Simulation summary

According to rev-vdW-DF2, flake-C13 adsorbed on Ir(211) (flake-C13: three fused rings of six bare carbon atoms, around one that they share) has a net Bader charge on the adsorbate of -1.43 e, a work function change on adsorption (one adsorbate per 1.82 nm²) of -0.05 eV and a highest harmonic wavenumber of the adsorbate of 1459 cm-1.
At the rev-vdW-DF2 level, the CH$_2$CH$_2$CHCHCH ring adsorbed on Ru(10-11) shows a net Bader charge on the adsorbate of -0.37 e, a work function change on adsorption (one adsorbate per 0.93 nm²) of -1.04 eV and a highest harmonic wavenumber of the adsorbate of 3055 cm-1.
At the r²SCAN+rVV10 level, adsorbed NH$_3$ on bare Cu(111) (molecular adsorption, coverage 1.14 nm⁻²) shows a net Bader charge on the adsorbate of 0.10 e and a work function change on adsorption of -1.03 eV.
According to r²SCAN+rVV10, adsorption structure of CH$_3$ on bare, non-hydroxylated α-Al$_2$O$_3$(0001) (molecular adsorption, coverage 0.73 nm⁻²) has a net Bader charge on the adsorbate of -0.03 e, a vacuum level shift on adsorption of -0.35 eV and a magnitude of the adsorbate's Hirshfeld spin moment of 0.76 μB.
At the r²SCAN+rVV10 level, atomic H adsorbed on GaN(0001), with NH2 on three in four of the top Ga atoms and NH3 on the rest (coverage 0.95 per nm²) (remark: a self-trapped state could be lower; the gap nearly closes, so it's sensitive to the cell and method; the slab has an unscreened polarization field) shows a net Bader charge on the adsorbate of 0.46 e, a vacuum level shift on adsorption of -0.67 eV and a magnitude of the adsorbate's Hirshfeld spin moment of 0.00 μB.
At the rev-vdW-DF2 level, CH3NCCH adsorbed on Sc/Si-terminated ScSi(010) (axes c < a < b) shows a net Bader charge on the adsorbate of -2.10 e, a work function change on adsorption (one adsorbate per 1.16 nm²) of 0.10 eV and a highest harmonic wavenumber of the adsorbate of 2990 cm-1.
At the r²SCAN+rVV10 level, SiH3(NMe2) adsorbed on amorphous Si2N2O with 1.7 NH2, 3.4 OH and 3.4 NH per nm² (molecular adsorption, coverage 0.85 nm⁻²) (remark: one small patch, and a learned potential made the glass; the surface is metastable, as it has a lower form) shows a net Bader charge on the adsorbate of 0.03 e and a vacuum level shift on adsorption of -0.19 eV.
According to rev-vdW-DF2, BNB on Mo(321) has a net Bader charge on the adsorbate of -1.56 e, a work function change on adsorption (one adsorbate per 1.11 nm²) of 0.10 eV and a highest harmonic wavenumber of the adsorbate of 1005 cm-1.
At the rev-vdW-DF2 level, surface-bound SiF$_2$N(CH$_3$)$_2$ on silicon-terminated NiSi$_2$(111) shows a net Bader charge on the adsorbate of -0.46 e, a work function change on adsorption (one adsorbate per 1.15 nm²) of -0.46 eV and a highest harmonic wavenumber of the adsorbate of 3052 cm-1.
At the rev-vdW-DF2 level, Rh(acac)3 adsorbed on Rh(111) precovered with 3.8 NH per nm² (1.57 nm² cell, acac: acetylacetonate) shows a net Bader charge on the adsorbate of -0.91 e, a work function change on adsorption of -0.79 eV and a highest harmonic wavenumber of the adsorbate of 3108 cm-1.
At the r²SCAN+rVV10 level, H$_2$O/a-SiO$_2$ (4.1 F nm⁻²) (molecular adsorption, coverage 0.69 nm⁻²) (remark: one small patch, and a learned potential made the glass; the surface is metastable, as it has a lower form) shows a net Bader charge on the adsorbate of 0.00 e and a vacuum level shift on adsorption of -0.15 eV.
At the r²SCAN+rVV10 level, Ta(NtBu)(NEt2)3 adsorbed on hydroxylated monoclinic HfO2(-111), with 2.3 terminal OH and 2.3 bridging OH per nm² (molecular adsorption, coverage 0.57 nm⁻²) (remark: at best metastable, as a reacted form is lower in r2SCAN+rVV10) shows a net Bader charge on the adsorbate of 0.03 e and a vacuum level shift on adsorption of -0.38 eV.
At the r²SCAN+rVV10 level, NiCp2 adsorbed on Si(100)-(2×1), with one H on each dimer atom (molecular adsorption, coverage 0.85 nm⁻²) (remark: at best metastable, as a reacted form is lower in r2SCAN+rVV10) shows a net Bader charge on the adsorbate of 0.00 e, a vacuum level shift on adsorption of -0.19 eV and a magnitude of the adsorbate's Hirshfeld spin moment of 1.97 μB.
According to rev-vdW-DF2, CH2 adsorbed on Al-terminated RuAl(100) has a net Bader charge on the adsorbate of -1.41 e, a work function change on adsorption (one adsorbate per 1.07 nm²) of 0.41 eV and a highest harmonic wavenumber of the adsorbate of 2957 cm-1.
According to r²SCAN+rVV10, Pt(MeCp)Me3 adsorbed on W(110), with half a layer of O in threefold hollows (2×1) (molecular adsorption, coverage 0.88 nm⁻²) has a net Bader charge on the adsorbate of 0.14 e and a work function change on adsorption of -0.61 eV.
According to rev-vdW-DF2, SiF adsorbed on Ni-terminated δ-Ni2Si(100) (axes b < a < c) has a net Bader charge on the adsorbate of 0.14 e, a work function change on adsorption (one adsorbate per 1.05 nm²) of 0.41 eV and a highest harmonic wavenumber of the adsorbate of 832 cm-1.